Calculated properties

| compound | space group | system | functional | remark | result |
|---|---|---|---|---|---|
| 4H-SiC:Tl (P63mc, 1.56% of C sites, [Tl] = 7.6×10²⁰ cm⁻³) | - | neutral dopants periodically arranged on hexagonal sites (4 Si neighbors, symmetry 3m), undoped lattice constants from r2SCAN, SOC omitted | LAK on r²SCAN geometries | not checked against measurements; another form is close in energy, and other methods may prefer it | energy shift of the lowest minority-spin split CBM level relative to the undoped host -0.217 eV; spectral weight w of the lowest-lying sublevel of the minority-spin conduction-band edge 20 %; shift of the second-lowest minority-spin CBM-derived level upon doping 0.008 eV; host CBM character of the second-lowest CBM-derived minority-spin level 9 %; doping-induced energy shift of the 3rd-lowest sublevel of the split conduction band edge, minority spin 0.065 eV; spectral weight of the third-lowest level into which the conduction band edge splits, minority spin 64 % |
| rutile GeO2 | P4_2/mnm | Fe_Ge, charge -1, spin 5/2, about D2h symmetry, nucleus: O with 3 Ge at 1.87 to 1.89 Å, 4.37 Å from the atom with the most spin, mean of 2 alike | DD-PBE0 on HSE06 geometries | - | ¹⁷O hyperfine coupling (A_xx + A_yy + A_zz)/3 -1.55 MHz; anisotropic part b of the ¹⁷O hyperfine interaction (A∥ = a_iso + 2b) -0.27 MHz; nuclear quadrupole coupling constant of ¹⁷O 7.71 MHz; integrated spin magnetization in the atom's Voronoi volume 0.005 electrons |
| a-InGaZnO (In:Ga:Zn = 5:1:3) | - | O atom (bonded to 3 In and 1 Zn; to 4 In and 1 Zn without the defect; 2.68 Å from the defect) at interstitial H (charge -1; as H on metal; nearest metals In at 1.8 Å, In at 2.0 Å, Zn at 2.5 Å, Zn at 2.7 Å and In at 2.9 Å) | DFT (r2SCAN) | not checked against measurements; a learned potential made the glass; usually not the lowest form at this charge; without the cell's charged background, about 0.2 eV higher per unit of positive charge; with the core hole its sign may differ | initial-state ΔBE(O 1s) vs. the O mean in the defect-free film -0.31 eV; initial-state O 1s core-level binding energy shift relative to the same atom in the defect-free structure -0.30 eV |
| anatase TiO2 | I41/amd | Mn on Ti's site, charge -2, spin 5/2, about D2d symmetry, nucleus: O with 2 Ti at 1.86 to 1.87 Å and 1 Mn at 2.19 Å, 2.19 Å from the atom with the most spin, mean of 2 alike | DD-PBE0 on HSE06 geometries | the sign means little, as η is near 1 | nuclear quadrupole coupling constant of ¹⁷O 1.09 MHz |
| the reaction Al(CH3CH(CH2)CH3)2Cl* → Al(CH3CH(CH2)CH3)Cl* + CH3CH(CH2)CH3* on Al/Cu-terminated η2-CuAl(001) (axes b < c < a) | - | - | harmonic transition-state theory on rev-vdW-DF2 | this method missed its lab check on barriers; no saddle was found on the path | log10 of the forward rate constant in s⁻¹ at 200 °C 12.0; log10 of the forward rate constant in s⁻¹ at 300 °C 12.4; log10 of the forward rate constant in s⁻¹ at 400 °C 12.6; log10 of the reverse rate coefficient in s⁻¹ per surface site at 300 °C, for unit coverages of the reacting species 10.6; log10 of the fraction of gas-phase collisions with the surface that lead to reaction at 300 °C 0.0 |
| intermediate of the gas-phase ligand exchange Ni(EtCp)2 + Al(CH3)3 → Ni(EtCp)(CH3) + Al(EtCp)(CH3)2 | - | S = 1, with both the original and the newly formed bonds | ωB97X-D3(BJ) | - | scissile Ni–C bond distance 2.23 Å; Mayer bond order of the Ni–C bond broken in the reaction 0.86; scissile Al–C bond distance 2.07 Å; Mayer bond order of the Al–C bond broken in the reaction 0.64; r_Ni–C (bond formed during the reaction) 2.19 Å; Mayer bond order for the nickel–carbon bond established in the course of the reaction 0.53 |
| the reaction Zn(C2H5)2* → Zn(C2H5)* + C2H5* on W(110) | - | - | rev-vdW-DF2 | this method missed its lab check; it probably has a faster way to split | forward barrier E_a,fwd, referenced to the adsorbed reactant 0.02 eV; E_TS − E(gas-phase reactant) -1.80 eV |
| dissociation of adsorbed CH3CH(CH3)N into adsorbed CH3C(CH3)N and H on Ni/Si-terminated NiSi(010) (b < a < c setting) | - | - | rev-vdW-DF2 | - | C-H bond length in the transition state (breaking bond) 1.61 Å; magnitude of the TS imaginary frequency with the slab atoms held fixed 769 1/cm; net adsorbate charge at the transition state from Bader analysis -1.49 e; ZPE correction to the forward barrier -0.20 eV |
| OH⁻-mediated Si–N bond breaking in the SiF3-NHSiF3 cluster model of silicon nitride in water | - | 3 additional explicit water molecules, 1 M etchant, associative mechanism | LC-ωPBE-D3(BJ)/SMD//B3LYP-D4 | this method missed its lab check; the change with temperature is unreliable; ωB97M-V's Si-N barriers are far below those from measured etch rates | lg(k/s⁻¹) per bond from Eyring theory at 80 °C and c(etchant) = 1 mol/L 0.6 |
| a-InGaZnO (In:Ga:Zn = 1:2:1) | - | O atom (bonded to 1 Ga and 3 Zn; 3.23 Å from the defect) at interstitial H (charge +1; as a hydroxyl; nearest metals Zn at 2.2 Å, Zn at 2.6 Å, Ga at 2.7 Å, Ga at 2.8 Å and In at 2.9 Å) | HSE06 on r²SCAN geometries | such values missed their lab check; a learned potential made the glass; the sign means little, as η is near 1 | ¹⁷O QCC (C_Q) 1.83 MHz |
| OH-terminated α-cristobalite SiO2(101) with 4.9 single Si-OH groups per nm² | - | band of the O-H stretch of OH bonded to Zr (one mode per cell) at the reacting site after the step Zr-O-H* + HfCl4 → Zr-O-HfCl3* + HCl (earlier: ZrCl4 binds at O-H and loses Cl as HCl, then H2O replaces the grafted group's Cl with OH, releasing HCl (three times)), cell area 1.6 nm² | DFT-PBEsol | such values missed their lab check in r2SCAN+rVV10; the product may have lower forms | harmonic frequency ω 3738 1/cm |
| gaseous AsMe2 | - | name: dimethylarsenic | binary-encounter-Bethe (BEB) theory on G0W0 levels//ωB97X-D3(BJ) | not checked against measurements | total cross section for ionization by electron impact at 70 eV 10.9 Å²; total cross section for ionization by electron impact at 100 eV 10.3 Å²; total cross section for ionization by electron impact at 200 eV 7.76 Å²; total cross section for ionization by electron impact at 500 eV 4.38 Å²; total cross section for ionization by electron impact at 1000 eV 2.61 Å² |